DFT results

* monoclinic AgInSn₃(001) surface (#12), 11.6 Å slab: DFT-r2SCAN γ_surf 0.4 J m⁻²
* tetragonal Ni₅CuAl₄(110) surface (#123), 8.1 Å slab: SOGGA (remark: doubtful: it includes the strain energy of another functional's geometry) γ_surf 2.0 J m⁻²
* orthorhombic V₂Ni₃(001) surface (#63), 8.2 Å slab: r²SCAN+rVV10 (remark: doubtful: it includes the strain energy of another functional's geometry) γ_surf 2.8 J m⁻²
* ThCd2 (P6/mmm), (10-11) surface, 13.3 Å film: PET-OMat-S (machine-learned potential) γ_surf 0.8 J m⁻²
* monoclinic Ba₂HgPSb(100) surface (#11), 7.6 Å slab: DFT-r2SCAN γ_surf 0.3 J m⁻²
* tetragonal ordered Ba₀.₅Sr₀.₅(110) surface (#141), 10.1 Å slab: DFT-r2SCAN γ_surf 0.4 J m⁻²
* orthorhombic Mg₂GeSiN₄(110) surface (#31), 8.4 Å slab: OFR2 (remark: doubtful: it includes the strain energy of another functional's geometry) γ_surf 1.7 J m⁻²
* monoclinic Ba₂SrAl₂As₄(010) surface (#12), 8.3 Å slab: PET-OMat-S (machine-learned potential) γ_surf 0.7 J m⁻²